Computed values

| crystal | space group | system | functional | calculated lowest direct bandgap [eV] |
|---|---|---|---|---|
| Re2SeTe3 | P-1 | sheet, 1 layer | BEEF-vdW | 1.187 |
| (010)-oriented monoclinic Cs2H5N surface | Cm | 10.9 Å thick | HSE | 3.147 |